{"formula": "Cu1 Rh4 Zn3", "sg": "No. 139", "case": "V_Cu⁰ defect, 32-atom cell, from the pure elements", "xc": "MACE-MPA-0 (machine-learned potential)", "defect formation energy [eV]": 1.5}
{"formula": "Ba3 Sb3 Y1", "sg": "No. 15", "case": "V_Sb⁰ defect (next to 6 Ba and 1 Y), 28-atom cell, from the pure elements", "xc": "SCAN+rVV10", "remark": "doubtful: it includes the strain energy of another functional's geometry", "defect formation energy [eV]": 3.4}
{"formula": "Al1 As4 Ga1 In2", "sg": "No. 160", "case": "Al_In⁰ defect (site 1 of 2), 32-atom cell, from the pure elements", "xc": "MACE-MPA-0 (machine-learned potential)", "defect formation energy [eV]": -0.5}
{"formula": "InGa6AlSb8", "sg": "P1", "case": "neutral Ga vacancy (site 1 of 6), 32-atom cell, from the pure elements", "xc": "DFT-PBEsol", "remark": "doubtful", "defect formation energy [eV]": 1.8}
{"formula": "Cd4 Hg3 Se1 Te6", "sg": "No. 1", "case": "V_Te⁰ defect (site 1 of 6), 28-atom cell, from the pure elements", "xc": "DFT-HSE06", "defect formation energy [eV]": 1.9}
{"formula": "B1 Ga3 N3 P1", "sg": "No. 156", "case": "V_P⁰ defect, 32-atom cell, from the pure elements", "xc": "DFT-PBEsol", "defect formation energy [eV]": 3.9}
{"formula": "Co4 Pd1 Zr1", "sg": "No. 216", "case": "V_Pd⁰ defect, 24-atom cell, from the pure elements", "xc": "DFT-r2SCAN", "defect formation energy [eV]": 2.4}
{"formula": "Al4 Ir1 Pt3 Sr2", "sg": "No. 115", "case": "V_Sr⁰ defect, 30-atom cell, from the pure elements", "xc": "DFT-PBEsol", "defect formation energy [eV]": 3.3}
{"formula": "Mo3 S6 Se4 W2", "sg": "No. 8", "case": "V_Mo⁰ defect (site 1 of 3), 30-atom cell, from the pure elements", "xc": "r²SCAN+rVV10", "remark": "doubtful: it includes the strain energy of another functional's geometry", "defect formation energy [eV]": 6.5}
{"formula": "Al1 Fe1 Ru1 Ta1", "sg": "No. 216", "case": "Fe_Ta⁰ defect, 32-atom cell, from the pure elements", "xc": "DFT-PBEsol", "defect formation energy [eV]": 1.7}
{"formula": "Mo3 N5 Ta1 W1", "sg": "No. 156", "case": "Ta_W⁰ defect, 40-atom cell, from the pure elements", "xc": "DFT-r2SCAN", "defect formation energy [eV]": -2.3}
{"formula": "Ga1 Sc3 Zn2", "sg": "No. 164", "case": "Zn_Ga⁰ defect, 36-atom cell, from the pure elements", "xc": "DFT-HSE06", "remark": "doubtful: it includes the strain energy of another functional's geometry", "defect formation energy [eV]": 0.6}